First-principles data

r2SCAN+rVV10 gives a Pca2_1 HfO2 (111) slab in vacuum (2 cation layers) (polar axis c, with 4 × (O replaced by 2 F) on each face per 45 Å² cell, faces named by its polarization as cut) (remark: not checked against measurements; the film left that phase as it relaxed, and what it became depends on the search; the phase may yet survive in DFT) an excess energy per surface area (mean of both faces, relative to the crystal and free HF and H2O at 0 K) of -0.998 J/m², an energy relative to the bulk monoclinic (P21/c) phase and free HF and H2O at 0 K of -654.6 meV per cation, an energy change from the bare film (per O replaced by 2 F, taking up HF and giving off H2O, negative if favorable) of -1.823 eV and a vacuum level at the polarization's positive face minus that at its negative face of -0.26 eV.